monoclinic TaHf₂Mo₃Al₂ in C2 was studied in r2SCAN meta-GGA, where its average distance from the Hf site to its 14 nearest neighbors equals 3.005 Å.